| crystal | symmetry | method | formation energy [eV/atom] |
|---|---|---|---|
| AlIn₄Sb₅ | R3m, rhombohedral | DFT (r2SCAN) | -0.23 |